First-principles data

When Fe3GaGe2 (P6/mmm, No. 191) (element: Ga) is calculated with r2SCAN, the electric field gradient Vzz at the Ga site is 22.16 10²¹ V/m², the gallium quadrupole asymmetry parameter is 0.00, the ⁶⁹Ga quadrupole coupling constant is 91.63 MHz and the ν_NQR(⁶⁹Ga) is 45.82 MHz.